Computed values

Crystal & Case & Theory & Remark & Result \\
\hline
a shorted capacitor of polar (Pca21) Hf0.5Zr0.5O2 (001) between Mo(110) electrodes & 8 cation planes thick, ordered alloy, bcc Mo strained to fit the film, single domain, polarization counted from cubic fluorite, with Ge in place of all the outermost cations at its top interface, polarized toward the top interface, at the interface that the polarization points away from & r2SCAN+rVV10 & not checked against measurements; an interface reacted & number of contacts per unit area between film O and electrode Mo atoms 18.9 per nm²; min. contact length (film O to electrode Mo) 2.08 Å; mean separation of film O and electrode Mo atoms in contact across the interface 2.19 Å; number of contacts per unit area between film Hf and electrode Mo atoms 12.6 per nm²; min. contact length (film Hf to electrode Mo) 2.94 Å; mean separation of film Hf and electrode Mo atoms in contact across the interface 3.40 Å \\
short-circuited W(110)/Pca2_1-Hf₀.₅Zr₀.₅O₂(001)/W(110) heterostructure & 8 cation planes thick, ordered alloy, bcc W strained to fit the film, abrupt single-domain model, polarization counted from cubic fluorite, with Mo in place of the metal of the electrode's first plane at its top interface, polarized toward the top interface, at the interface that the polarization points toward & r2SCAN+rVV10 & not checked against measurements; the film reconstructed here & number of contacts per unit area between film O and electrode Mo atoms 11.4 per nm²; min. contact length (film O to electrode Mo) 2.13 Å; mean separation of film O and electrode Mo atoms in contact across the interface 2.18 Å; number of contacts per unit area between film Zr and electrode Mo atoms 15.1 per nm²; min. contact length (film Zr to electrode Mo) 2.76 Å; mean separation of film Zr and electrode Mo atoms in contact across the interface 3.24 Å \\